Computed values

Formula; Space group; experiment; Theory; Result
AgSbSe2; C2/c, #15; AgSbSe2 (halite, Fm-3m): density 6.6 g/cm³; r²SCAN; "density 6.02 g/cm³; E_hull (compound itself excluded from the hull) -9 meV/atom; cohesive energy E_c 2.86 eV/atom"
SrPbAlNbO6; P42/mmc; -; r²SCAN; "density 7.10 g/cm³; E_hull (compound itself excluded from the hull) 22 meV/atom; cohesive energy E_c 5.99 eV/atom"
GeAs2S; Pmmn, #59; -; r2SCAN+D4; "density 4.63 g/cm³; E_hull (compound itself excluded from the hull) 31 meV/atom"
TiTe; P6_3/mmc, #194; -; r2SCAN+rVV10; "density 6.42 g/cm³; E_hull (compound itself excluded from the hull) 47 meV/atom; cohesive energy E_c 4.49 eV/atom; density of states at the Fermi level 0.42 per eV per atom"
K3(CO3)F; R3m, #160; -; r²SCAN; "density 2.53 g/cm³; E_hull (compound itself excluded from the hull) 30 meV/atom; cohesive energy E_c 4.58 eV/atom"
ThHf3O8; P-42m, #111; -; r²SCAN; "density 10.21 g/cm³; E_hull (compound itself excluded from the hull) 100 meV/atom; cohesive energy E_c 7.78 eV/atom"
V2CN; R-3m, #166; -; r²SCAN; "density 6.00 g/cm³; E_hull (compound itself excluded from the hull) 114 meV/atom; cohesive energy E_c 6.30 eV/atom; density of states at the Fermi level 0.44 per eV per atom"
Na3TbCl6; R-3; -; r²SCAN; density 2.72 g/cm³